DFT results

r2SCAN+rVV10 predicts that polar orthorhombic HfO2 containing Ce on 6.25% of the cation sites in a planar arrangement, adjacent cation planes normal to the b axis being filled in turn (zero stress, Hf30Ce2O64 supercell, homogeneous switching with the polar and spacer layers exchanging roles) (remark: not checked against measurements) has an energy of the reversed state relative to the start, with the dopants left in place of -0.1 meV per formula unit and a spontaneous polarization (half the charge switched along c) of 52.0 μC/cm².
DFT-LDA gives Sc-doped polar orthorhombic HfO2 (Pca2₁) with Sc on 6.25% of cation sites and charge-compensating vacancies on 1.56% of O sites ((001)-oriented film at -3% epitaxial strain, biaxial, one Hf30Sc2O63 special quasirandom structure, uniform switching through the t-phase) (remark: not checked against measurements) an energy of the reversed state relative to the start, with the dopants left in place of 6.4 meV per formula unit and a spontaneous polarization (half the charge switched along c) of 60.5 μC/cm².
r²SCAN predicts that polar orthorhombic (Pca21) ZrO2 with Ca on 3.12% of the cation sites and Ta on 6.25% of the cation sites (stress-free, one quasi-random Zr29Ta2CaO64 cell, uniform polarization reversal with the polar and spacer layers swapping roles) (remark: not checked against measurements) has an energy of the reversed state relative to the start, with the dopants left in place of 0.1 meV per formula unit and a spontaneous polarization (half the charge switched along c) of 51.7 μC/cm².
r²SCAN predicts that Ca-doped polar orthorhombic Hf0.5Zr0.5O2 (Pca2₁) with Ca on 3.12% of cation sites and charge-compensating vacancies on 1.56% of O sites ((111) film with εxx = εyy = +2% in the film plane, one Zr16Hf15CaO63 SQS supercell, homogeneous reversal, former spacer layers carrying the polarization afterwards and former polar layers acting as spacers) (remark: not checked against measurements) has an energy of the reversed state relative to the start, with the dopants left in place of 9.4 meV per formula unit and a spontaneous polarization (half the charge switched along c) of 42.8 μC/cm².